Computed values

| compound | theory | remark | transition-state energy relative to the adsorbed reactant [eV] |
|---|---|---|---|
| fragmentation of adsorbed CH₃CH into CH₃ and CH adspecies on Si-terminated NiSi₂(111) | optB88-vdW//rev-vdW-DF2 | the same calculation in rev-vdW-DF2 missed its lab check | 2.05 |